[hybrid DFT (HSE06)] beta-Ge3N4 [P63/m], +2.4% shear strain between [1-100] and [11-20]: computed minimum direct band gap = 3.749 eV